DFT results

We ran harmonic transition-state theory on r2SCAN+rVV10//rev-vdW-DF2 on the reaction RhCl(CO)2* → RhCl(CO)* + CO* on Rh(100) (remark: the same calculation in rev-vdW-DF2 missed its lab check on barriers; it probably has a faster way to split) and found that its base-10 logarithm of the forward reaction rate constant in s⁻¹ at 200 °C is 12.4, its base-10 logarithm of the forward reaction rate constant in s⁻¹ at 300 °C is 12.5, its base-10 logarithm of the forward reaction rate constant in s⁻¹ at 400 °C is 12.5, its log₁₀(k_−1/s⁻¹), reverse step, per site with θ = 1 for each reacting adsorbate, T = 300 °C is 9.2 and its log₁₀ of the surface reaction probability per collision from the gas phase at 300 °C is 0.0.
We ran r2SCAN+rVV10 on the etch step Cl2(g) → Cl (on 2 Au) + Cl (on 3 Au) (Cl2 breaking its Cl-Cl bond) on bare Au(111) (1.16 nm² cell) (remark: a structure isn't fully relaxed) and found that its q$_{TS}$(Au) of the reacting atom (Bader) is 0.05 e.
We ran HSE06 on r2SCAN geometries on a Ga atom (bonded to 5 O; 3.78 Å from the defect) at interstitial H (charge -1; as a hydroxyl; nearest metals Ga at 2.5 Å, In at 2.6 Å, In at 2.7 Å, In at 3.0 Å and In at 3.2 Å) in amorphous oxide with a metal composition of In:Ga:Zn = 2:3:1 (remark: such values missed their lab check; a learned potential made the glass; it may ionize in a larger cell; metals trap two of the electrons, and in HSE06 such forms are almost never as stable as charge +1; the sign means little, as η is near 1) and found that its C_Q (e²qQ/h) of ⁷¹Ga is -6.9 MHz.
We ran r2SCAN ΔSCF on r2SCAN+rVV10 geometries on a C atom (bonded to 3 H and N; one of 6 alike) of intact adsorbed HfCp(NMe2)3 on hydroxylated (001) face of monoclinic-phase HfO$_2$ bearing 7.6 bridging OH groups per square nanometer (adsorption density 0.95 nm⁻²) (remark: its lab check passed, but had no case like this; partly dissociated, with a bond stretched by over 18%; at best metastable, as a reacted form is lower) and found that its BE(C 1s) relative to E$_{vac}$ of the surface prior to adsorption (single-line experimental calibration) is 290.21 eV.
We ran DFT (r2SCAN) on Ge on Si's site next to Hf on Si's site in β-Si3N4 (P63/m) (net spin 0 μB at charge 0 and 1 μB at charge -1) (remark: one charge is never the lowest (negative U); the pair isn't bound at some charges; such values missed their lab check) and found that its FWHM at 0 K of the luminescence from hole capture by a centre of charge -1 is 0.59 eV.
When the ligand transfer F* + Si(CH3)4 → CH3* + SiF(CH3)3, which hands CH3 to a top Ga atom (originally bonded to 3 N and 3 F) on GaN(0001) at θ(F) = 0.75 ML with respect to top-layer Ga (surface area of 1.40 nm² per cell) is calculated with HSE06-D3(BJ)//r2SCAN+rVV10 (remark: r2SCAN+rVV10 missed its lab check on barriers; a higher saddle may lie on the way; a more strongly bound state lies off this path; other bonds change too; the polar slab has an unscreened field), the highest overall barrier between any state and a later state, with the desorption step counted is 1.18 eV.
We ran optB88-vdW//rev-vdW-DF2 on Si$_3$H$_8$* → SiH$_3$SiH$_2$* + SiH$_3$* on the Si-terminated HfSi(210) surface (b < c < a) (remark: the same calculation in rev-vdW-DF2 missed its lab check; an adsorbate has partly split) and found that its intrinsic activation energy of the surface step, from the adsorbed reactant is 0.10 eV.
We ran LAK on r2SCAN geometries on an O atom (bonded to 1 In, 2 Ga and 1 Zn; 2.83 Å from the defect) at an O vacancy (charge +2; the missing O was bonded to 2 Ga and 1 Zn; nearest metals Ga at 2.1 Å, Ga at 2.4 Å, Ga at 2.8 Å, Ga at 3.0 Å and Zn at 3.2 Å) in amorphous oxide with a metal composition of In:Ga:Zn = 1:4:1 (remark: such values missed their lab check; a learned potential made the glass) and found that its NQCC C_Q for ¹⁷O is -2.60 MHz.